## Rh6Ti5V in Immm
DFT-LDA results
bulk modulus K: 232 GPa

## AgCd15O8Te8 in C2
DFT (r2SCAN) results
bulk modulus K: 64 GPa